DFT results

compound, symmetry, case, functional, largest persistent d-electron local moment in the paramagnet [μB], largest instantaneous d-electron local moment [μB]
Ti5In, P-62m, "neutral In vacancy, 36-atom cell", PBEsol+DMFT, 0.218, 1.698